Calculated properties

When Ag2CuBr2Cl (space group Cmc21) is calculated with r²SCAN+rVV10, the principal EFG component V_zz at the Br site is -13.3 ×10²¹ V/m², the quadrupole asymmetry parameter for bromine is 0.44, the Br NQCC (absolute value) is 99.2 MHz, the maximum bromine nuclear quadrupole resonance (NQR) frequency is 51.2 MHz, the principal EFG component V_zz at the Cl site is 4.75 ×10²¹ V/m² and the quadrupole asymmetry parameter for chlorine is 0.44.

We ran r²SCAN on Pt5MnSc4 (space group P4/mmm) and found that its reflectivity at 450 nm is 26 %, its reflectivity at 550 nm is 53 %, its reflectivity at 633 nm is 63 % and its reflectivity at 650 nm is 64 %.

When VHfGe (space group I4/mmm) is calculated with r²SCAN, the Hf 5d orbital occupancy per atom is 3.2, the barycentre of the filled part of the Hf 5d band referenced to the Fermi energy is -2.14 eV, the V 3d orbital occupancy per atom is 3.9, the barycentre of the filled part of the V 3d band referenced to the Fermi energy is -1.57 eV, the Ge 4s orbital occupancy per atom is 1.3 and the barycentre of the filled part of the Ge 4s band referenced to the Fermi energy is -9.38 eV.

We ran r²SCAN+U on MgCoBO4 (space group Pnma) and found that its K/μ is 1.56, its longitudinal acoustic velocity is 9.00 km s⁻¹, its v_t is 5.29 km s⁻¹, its v_m is 5.86 km s⁻¹, its Debye temperature is 851 K and its κ_ph,min is 2.6 W m-1 K-1.

We ran r²SCAN on Ga3Ru4Fe (space group P4/mmm) and found that its Ga 4p orbital occupancy per atom is 2.1 and its barycentre of the filled part of the Ga 4p band referenced to the Fermi energy is -4.01 eV.

We ran r²SCAN+rVV10 shifted to the HSE06 gap on RbAgHCl3 (space group C2/m) and found that its photon energy at which the direct absorption coefficient reaches 1 μm⁻¹ is 4.58 eV, its calculated absorption onset relative to the band gap is 0.27 eV, its photon energy at which the direct absorption coefficient reaches 10 μm⁻¹ is 4.87 eV, its absorption coefficient at 589 nm from direct transitions is 0.00 per μm and its theoretical maximum power conversion efficiency of a 0.5 μm thick solar cell from direct absorption is 0.0 %.

When Sc4AsTe4 (space group C2/m) is calculated with r²SCAN+rVV10, the worst-axis resistivity scaling figure of merit ρ_0 × λ is 52.9 ×10⁻¹⁶ Ω m².

When Sc5GaAl2 (space group I4/mcm) is calculated with r²SCAN, the nearest-neighbour Al–Al distance is 2.82 angstrom, the nearest-neighbour bond length d(Sc–Al) is 2.87 angstrom and the nearest-neighbour bond length d(Sc–Ga) is 2.97 angstrom.

When Cu3La2Si5 (space group Ibam) is calculated with r²SCAN, the Si 3p orbital occupancy per atom is 2.9 and the barycentre of the filled part of the Si 3p band referenced to the Fermi energy is -3.92 eV.

When U2As (space group P2_1/m) is calculated with r²SCAN, the saturation magnetisation μ_0M_s is 0.47 T and the spin polarisation P(E_F) is 35 %.

We ran r²SCAN on orthorhombic MgSiN2 (space group Pna21) and found that its Si 3p orbital occupancy per atom is 1.1, its centre of gravity of the occupied Si 3p states with respect to the top of the valence band is -4.38 eV, its N 2p orbital occupancy per atom is 4.7 and its centre of gravity of the occupied N 2p states with respect to the top of the valence band is -2.58 eV.

When In4Pt3Pd (space group R3) is calculated with r²SCAN, the principal EFG component V_zz at the Pd site is 0.93 ×10²¹ V/m², the quadrupole asymmetry parameter for palladium is 0.00, the Pd NQCC (absolute value) is 14.8 MHz and the maximum palladium nuclear quadrupole resonance (NQR) frequency is 4.43 MHz.

We ran r²SCAN+rVV10 on Rb2PbPuBr8 (space group P2/m) and found that its density of states effective mass for electrons is 9.8 m₀, its electron effective density of states (Nc) at room temperature is 7.6e+20 cm^-3, its E(next same-spin CB) − E(lowest CB) is 0.13 eV, its energy of the opposite-spin conduction band minimum above the CBM is 1.22 eV, its hole eff. mass is 3.7 m₀ and its m_h* (DOS) is 4.5 m₀.

When GaFe12Si3 (space group R-3m) is calculated with r²SCAN, the average QTAIM atomic volume of Fe is 10.9 Å3, the average QTAIM atomic volume of Ga is 12.4 Å3 and the average QTAIM atomic volume of Si is 12.8 Å3.

We ran r²SCAN+rVV10 on AgZn2Cl5 (space group Cmcm) and found that its Ag 4d orbital occupancy per atom is 9.9, its centre of gravity of the occupied Ag 4d states with respect to the top of the valence band is -1.40 eV, its Zn 3d orbital occupancy per atom is 10, its centre of gravity of the occupied Zn 3d states with respect to the top of the valence band is -5.62 eV, its Cl 3p orbital occupancy per atom is 5.6 and its centre of gravity of the occupied Cl 3p states with respect to the top of the valence band is -2.24 eV.

We ran r²SCAN on Ag5Ca (space group F-43m) (remark: metallic, and in good metals electrons carry most of the heat) and found that its electronic thermal conductivity κ_e at room temperature estimated using the Wiedemann-Franz law is 58 W m-1 K-1, its K/μ is 3.22, its longitudinal acoustic velocity is 3.67 km s⁻¹, its v_t is 1.72 km s⁻¹, its v_m is 1.94 km s⁻¹, its Debye temperature is 213 K and its κ_ph,min is 0.54 W m-1 K-1.

When Pt2Te2Se (space group R-3m) is calculated with r²SCAN+rVV10, the DOS at E_F is 0.27 per eV per atom.

When Ga5Co (space group I4/mcm) is calculated with r²SCAN, the average QTAIM atomic volume of Co is 13.3 Å3 and the average QTAIM atomic volume of Ga is 16.0 Å3.

When CuTa2O6 (copper(II) tantalate) (space group Imm2) is calculated with r²SCAN, the effective electron mass in the b direction is 7.3 m₀, the electron effective mass along a is 11 m₀ and the conduction-band effective mass along c is 31 m₀.

When SnAu5Ag4 (space group P4/mmm) is calculated with r²SCAN, the calculated energy gap is 0.00 eV.

When InMg2Sc (space group Amm2) is calculated with r²SCAN, the worst-axis resistivity scaling figure of merit ρ_0 × λ is 22.0 ×10⁻¹⁶ Ω m².

When AuTi2Si2 (space group P4/mbm) is calculated with r²SCAN, the Ti 3d orbital occupancy per atom is 3.1, the barycentre of the filled part of the Ti 3d band referenced to the Fermi energy is -2.13 eV, the Au 5d orbital occupancy per atom is 9.5, the barycentre of the filled part of the Au 5d band referenced to the Fermi energy is -6.13 eV, the Si 3p orbital occupancy per atom is 3.1 and the barycentre of the filled part of the Si 3p band referenced to the Fermi energy is -4.44 eV.

We ran r²SCAN on Fr2MgFeC6N6 (space group Fm-3m) and found that its density of states effective mass for electrons is 7.4 m₀, its electron effective density of states (Nc) at room temperature is 5e+20 cm^-3, its energy offset of the second conduction band from the first is 0.00 eV, its hole eff. mass is 3.5 m₀, its m_h* (DOS) is 13 m₀ and its valence-band effective DOS at room temperature is 1.2e+21 cm^-3.

When ZnCaOSe (space group P6_3mc) is calculated with r²SCAN, the linear pressure coefficient of E_g is 65.2 meV/GPa, the calculated band gap volume deformation potential is -4.44 eV, the calculated derivative of the smallest direct gap with respect to ln V is -4.44 eV and the bulk modulus B is 68.1 GPa.